At the r2SCAN level, a neutral missing Rh atom in RhPdCuAl [#216] (32-atom cell) shows a mean radial shift ⟨Δr⟩ of the defect's first neighbours (negative if inward) of -0.054 Å and a maximum host-atom displacement of 0.097 Å. According to HSE06, the (10$\bar{1}$0) surface of Sc$_3$Rh$_4$Cu [#166] (6.4 Å film) (remark: doubtful: it includes the strain energy of another functional's geometry) has a specific surface energy of 1.99 J/m2. At the r2SCAN level, CaCu$_3$AuAl$_8$ [#12] shows an enthalpy of formation of -0.31 eV per atom. At the HSE06 level, the (10$\bar{1}$1) surface of AlB2-type TaB$_2$ (16.6 Å film) (remark: doubtful: it includes the strain energy of another functional's geometry) shows a specific surface energy of 1.61 J/m2. At the PBEsol level, HfV$_5$ [#10] shows a DOS near E$_F$ (about ±0.4 eV) of 1.588 states/eV per atom. At the HSE06 level, the (010) surface of Pt$_5$In [#65] (17.9 Å film) shows a WF of 5.58 eV. At the r2SCAN level, the (100) surface of Fe5Ir [Cmmm] (8.1 Å film) (remark: doubtful: it includes the strain energy of another functional's geometry) shows a specific surface energy of 2.52 J/m2. According to r²SCAN+SOC, ordered Hf$_{0.5}$Zr$_{1.5}$S$_3$ [#12] (remark: doubtful: it includes the strain energy of another functional's geometry) has an enthalpy of formation of -1.87 eV per atom. According to r²SCAN-L, La$_3$Ag$_2$Al$_7$ [#166] (remark: doubtful: it includes the strain energy of another functional's geometry) has an enthalpy of formation of -0.48 eV per atom. According to HSE12s, a slab model of the (0001) surface of TaRh$_3$ (about 11 Å thick, with Cu for the outermost Rh) has a computed band-gap energy of 0.00 eV. According to HSE06, Ca$_2$AgCu$_4$As$_3$ [#115] has a computed band-gap energy of 0.00 eV. According to SevenNet-0 (machine-learned potential), WFe$_2$Al [#123] has a volume per atom of 13.1 Å3/atom. At the PBEsol+DMFT level, a slab model of the (110) surface of VRu (about 13 Å thick, with Pt for the outermost Ru) shows a largest local d moment surviving at long times in the paramagnet of 0.480 μ_B, a largest instantaneous d-shell magnetic moment of 1.975 μ_B and a quasiparticle mass enhancement 1/Z of 1.340. At the r2SCAN level, Mn2FePtNi8 [Cm] shows an enthalpy of formation of -0.23 eV per atom. According to HSE06, a neutral Co-on-S antisite in CoTeS2 [R-3m] (28-atom cell, from the pure elements) (remark: doubtful: it includes the strain energy of another functional's geometry) has a formation energy of 3.01 eV. At the r²SCAN+SOC level, the (001) surface of Zr$_2$Zn$_3$ [#63] (6.3 Å film) shows a WF of 4.14 eV.